First-principles data

DFT-r2SCAN predicts that CeCuInS3 (Cmcm) has an electron mass (along a) of 12 m_e and an electron mass (along c) of 32 m_e.

r²SCAN+U gives BaMgWF7 (P21/c) an electron mass (at 11° from a) of 0.52 m_e, an electron mass (along b) of 0.54 m_e and an electron mass (at 11° from the normal to the ab plane) of 0.58 m_e.

r²SCAN+rVV10 predicts that NbSe2IBr (P-1) has an electron mass (at 7° from [110]) of 0.67 m_e, an electron mass (at 5° from [1−10]) of 1.6 m_e and an electron mass (at 7° from the normal to the ab plane) of 4.8 m_e.

r²SCAN+rVV10 predicts that C16H16CuN2O10 (P-1) has an electron mass (at 25° from [1−11]) of 11 m_e, an electron mass (at 13° from [1−1−1]) of 13 m_e and an electron mass (at 26° from [110]) of 27 m_e.

r²SCAN+rVV10 gives LaCuTe2 (P2/m) an electron mass (at 20° from the normal to the bc plane) of 0.28 m_e, an electron mass (at 20° from c) of 0.44 m_e and an electron mass (along b) of 0.54 m_e.

r²SCAN+rVV10 gives KLaSe2 (P63/mmc) an electron mass (in the ab plane) of 0.71 m_e and an electron mass (along c) of 0.68 m_e.

r²SCAN+rVV10 predicts that NaRaSb (P-62m) has an electron mass (in the ab plane) of 0.34 m_e and an electron mass (along c) of 0.19 m_e.

r²SCAN+U gives BeVF4 (Cmcm) an electron mass (along c) of 2.2 m_e, an electron mass (along a) of 2.3 m_e and an electron mass (along b) of 5.1 m_e.

DFT-r2SCAN predicts that LiPt(SO4)2 (C2/m) has an electron mass (along b) of 0.80 m_e and an electron mass (along a) of 3.7 m_e.

r²SCAN+rVV10 gives C14H8ClCrHgNO3 (P21) an electron mass (along a) of 1.3 m_e and an electron mass (along b) of 18 m_e.

r²SCAN+rVV10 predicts that C8H17N3O5 (P21) has an electron mass (at 7° from [101]) of 5.2 m_e, an electron mass (along b) of 6.3 m_e and an electron mass (at 17° from [10−1]) of 17 m_e.

DFT-r2SCAN gives Rb5Zr4F21 (P21) an electron mass (along b) of 29 m_e.

r²SCAN+rVV10 gives C6H9IS3 (P-1) an electron mass (at 5° from a) of 1.8 m_e, an electron mass (at 25° from the normal to the ac plane) of 8.9 m_e and an electron mass (at 12° from [1−1−1]) of 14 m_e.

DFT-r2SCAN gives AuIrSe4 (P2/m) an electron mass (along b) of 0.23 m_e, an electron mass (at 8° from [10−1]) of 0.25 m_e and an electron mass (at 13° from [101]) of 4.3 m_e.

DFT-r2SCAN gives BaNb2O6 (P-31m) an electron mass (in the ab plane) of 1.7 m_e.

DFT-r2SCAN gives Sr3MgPdO6 (R-3c) an electron mass (in the ab plane) of 7.4 m_e and an electron mass (along c) of 8.0 m_e.

r²SCAN+rVV10 gives C15H12S8 (P21/c) an electron mass (at 14° from [101]) of 12 m_e and an electron mass (along b) of 19 m_e.

r²SCAN+U gives Na3Cr3SnO8 (R-3m) an electron mass (in the ab plane) of 1.6 m_e and an electron mass (along c) of 10 m_e.

r²SCAN+rVV10 gives Tb3AcS6 (P21/m) an electron mass (along b) of 0.41 m_e, an electron mass (along [101]) of 0.76 m_e and an electron mass (at 3° from [10−1]) of 1.1 m_e.

DFT-r2SCAN predicts that Lu4Zr3O12 (P-1) has an electron mass (at 8° from b) of 3.9 m_e, an electron mass (at 8° from the normal to the ab plane) of 15 m_e and an electron mass (at 8° from a) of 42 m_e.

DFT-r2SCAN gives Hf2Ni2GaBi (I-42d) an electron mass (in the ab plane) of 0.46 m_e and an electron mass (along c) of 1.4 m_e.

r²SCAN+rVV10 predicts that GaPH4Cl4 (I41/a) has an electron mass (in the ab plane) of 0.69 m_e and an electron mass (along c) of 0.43 m_e.

r²SCAN+rVV10 gives Ba2BeAs2 (Ibam) an electron mass (along c) of 0.18 m_e, an electron mass (along a) of 0.75 m_e and an electron mass (along b) of 1.0 m_e.

r²SCAN+U+rVV10 predicts that CaMn5Cl12 (C2/m) has an electron mass (along b) of 1.3 m_e and an electron mass (along a) of 1.3 m_e.

r²SCAN+U gives K3Ra2UO6 (C2/m) an electron mass (at 4° from the normal to the ab plane) of 0.91 m_e, an electron mass (at 4° from a) of 2.0 m_e and an electron mass (along b) of 3.0 m_e.

r²SCAN+U predicts that MnOF (R-3m) has an electron mass (in the ab plane) of 0.60 m_e and an electron mass (along c) of 26 m_e.

r²SCAN+rVV10 predicts that SrN2Br2 (C2/m) has an electron mass (at 8° from a) of 1.3 m_e, an electron mass (along b) of 1.7 m_e and an electron mass (at 8° from the normal to the ab plane) of 2.1 m_e.

r²SCAN+U predicts that Na2NiPuO6 (P21/c) has an electron mass (at 12° from a) of 6.0 m_e, an electron mass (along b) of 7.0 m_e and an electron mass (at 12° from the normal to the ab plane) of 8.2 m_e.

r²SCAN+rVV10 predicts that Li3Tl3HgBr8 (R-3m) has an electron mass (in the ab plane) of 0.50 m_e and an electron mass (along c) of 1.4 m_e.

DFT-r2SCAN predicts that Na2CaCdAs2 (Pmc21) has an electron mass (along a) of 0.094 m_e, an electron mass (along c) of 0.11 m_e and an electron mass (along b) of 0.13 m_e.

r²SCAN+rVV10 predicts that C8H7CoN3O2S2 (P-1) has an electron mass (along [1−10]) of 29 m_e.

DFT-r2SCAN predicts that In2S3 (I41/amd) has an electron mass (in the ab plane) of 0.19 m_e and an electron mass (along c) of 0.22 m_e.